Computed values

At the r2SCAN level, a N_i-Al_Ga pair in gallium mononitride (GaN) (trigonal C_3v center, charge q = +3) shows a N–N bond length at the defect (72-site supercell, single k-point) of 1.123 Å, an Al–N separation averaged over 4 neighbours of the defect's aluminum atom (72-site supercell, single-k-point sampling) of 1.869 Å and a net spin magnetic moment of 0 Bohr magnetons.
According to r2SCAN+rVV10, an N atom (in N2, which has no bond to the surface; bonded to N; one of 2 alike) of reacted N2O (split into N2 (with no bond to the surface) and O (on Ga)) on clean (110) surface of GaAs (areal coverage of 0.74 per square nanometer) (remark: other products may be lower) has an internuclear distance of the nitrogen-nitrogen bond of 1.09 Å and a height h above the top non-H atom of the adsorbate-free slab of 1.5 Å.